{"formula": "Zr2Rh3Si (zirconium rhodium silicide)", "sg": "#166", "xc": "r2SCAN meta-GGA", "CIELAB lightness L*": 81, "CIELAB red-green coordinate a*": 0.00, "b* value": 4, "C* (CIELAB color)": 4}